DFT results

1. NiCu6Zn (space group No. 123), ε_biax = +0.75% in the (001) plane: SevenNet-0 (machine-learned potential) strain energy Es 0.418 meV/atom, average in-plane normal stress (+ tensile, − compressive) 0.726 GPa
2. Al6Si5 (space group No. 167), under 10 GPa: hybrid DFT (HSE06) lattice constant a 10.87 Å, cell parameter along the c axis 11.17 Å, crystal density 2.637 g/cm³, average distance from each atom to its closest neighbor 2.378 Å, minimum first-shell distance around Si 2.317 Å, largest Si–ligand distance in the first coordination shell 2.515 Å
3. 4H-germanium carbide, under uniaxial strain of -3% in the [0001] direction: LMBJ calculated Eg^dir 3.443 eV
4. Ba4As2O (space group No. 107): DFT (PBEsol) Voigt–Reuss–Hill shear modulus 17.56 GPa, Hill-averaged Young's modulus 46.02 GPa, elastic tensor component C11 70.02 GPa, elastic tensor component C12 25.53 GPa, elastic tensor component C13 26.03 GPa
5. magnesium indium selenide (MgIn2Se4) (space group No. 166): DFT-LDA (remark: doubtful: it includes the strain energy of another functional's geometry) enthalpy of formation -0.75 eV/atom
6. CaFeOSe (space group No. 4): hybrid DFT (HSE06) net spin moment 0.00 Bohr magnetons per atom
7. Hg5ZnS4TeSe (space group Pm), at 0.5 GPa: GAM average volume per atom 28.9 A^3/atom
8. Hg4Be3Se2Te5 (space group No. 160): DFT (r2SCAN) average volume per atom 28.2 A^3/atom
9. NiAs-type vanadium monosulfide: DFT (PBEsol) enthalpy of formation -1.06 eV/atom [experiment: formation enthalpy -188 kJ/mol (B8, 298 K)]
10. Cd3S2Se (space group No. 15): hybrid DFT (HSE06) calculated band-gap energy 0.74 eV
11. Gd3AsO7 (space group C2221), on the lattice of Gd3NbO7: DFT (PBEsol) calculated band-gap energy 1.98 eV
12. NbMoCN (space group P3m1): PET-OMat-S (machine-learned potential) Voigt–Reuss–Hill shear modulus 194.1 GPa, Hill-averaged Young's modulus 483.0 GPa, elastic tensor component C11 533.2 GPa, elastic tensor component C12 180.6 GPa, elastic tensor component C13 180.5 GPa, elastic tensor component C33 709.0 GPa
13. MnCoPtAl (space group No. 216), ε_biax = +1% in the (110) plane: DFT (PBEsol) net spin moment 1.25 Bohr magnetons per atom
14. FeCo3Si2 (space group No. 12), ordered C2/m structure with 47% unlike-atom pairs: DFT (PBEsol) calculated band-gap energy 0.00 eV
15. CsRbMgCrH6 (space group No. 156), without spin polarization: r²SCAN+rVV10 E − E(FM start) 1511 meV per Cr atom
16. In3GaAl2Sb6 (space group No. 21): SevenNet-l3i5 (machine-learned potential) θD from elastic constants 178.6 K